DFT results

Q: What does r²SCAN give for LiNpBe2H8 in P-3m1?
A: The conduction-band effective mass is 0.83 m₀.